Calculated properties

When NiB (I41/amd) is calculated with r2SCAN meta-GGA, the elastic tensor component C11 is 387 GPa, the elastic tensor component C12 is 210 GPa, the elastic tensor component C13 is 202 GPa, the elastic tensor component C33 is 509 GPa, the elastic tensor component C44 is 117 GPa and the elastic tensor component C66 is 121 GPa.